When a 4-layer stack of WS2 in AbA CaC AcA CaC stacking (sites lettered from the bottom, anions in capitals) is calculated with HSE06 on r²SCAN+rVV10 geometries (remark: not checked against measurements), the theoretical band gap is 1.7 eV.